Calculated properties

compound & space group & system & functional & remark & D(E) averaged from about 0.4 eV below to about 0.4 eV above E_F [states/eV per atom] \\
\hline
Cd4SnS4Se & R3m & - & TM & - & 0.081 \\
Mg3IrAu2 & P4/mmm & - & r2SCAN+SOC & - & 0.308 \\
Y8SbB18 & C2/m & close pair & DFT (r2SCAN) & - & 0.242 \\
Sr3La3ScSe8 & R-3m & - & r2SCAN+SOC & - & 0.387 \\
LaPt4Ga6 & P-6m2 & - & DFT-PBEsol & - & 0.368 \\
rock-salt ScN & Fm-3m & neutral N interstitial, 32-atom cell & rev-vdW-DF2 & doubtful: a missing or small moment may come from starting with too little spin, or none & 0.161 \\
Ta5Si3 (pentatantalum trisilicide) & Fmmm & - & AM05 & - & 0.361 \\
Ba2Al4Si3Ge & C222 & - & hybrid DFT (HSE06) & - & 0.265 \\